an interstitial N2 molecule in amorphous InGaZnO4, Fermi level at the conduction band minimum, against N2 gas; HISS (remark: a learned potential made the glass; not checked against measurements; without dispersion); SD of E_f over sites next to voids (q = 0): 0.51 eV